Calculated properties

According to r²SCAN ΔSCF on r²SCAN+rVV10 geometries, a surface Hf atom (bonded to 4 O, and to 2 Cl of the adsorbate; 0.8 Å below the adsorbate-free surface's top heavy atom) beside intact adsorbed BCl3 on clean (001) face of HfO2 in the monoclinic phase (surface coverage 0.95 nm⁻²) (remark: its lab check passed, but had no case like this; the surface is metastable, as it has a lower form; at best metastable, as a reacted form is lower; a bond of the surface opens; less sure for a transition metal in a compound) has a core-level Hf 4f7/2 binding-energy shift (relative to the substrate's own line) of 0.32 eV, an initial-state part of the Hf 4f7/2 shift (relative to the substrate's own line) of 0.19 eV and a final-state (screening) part of the Hf 4f7/2 shift (relative to the substrate's own line) of 0.13 eV.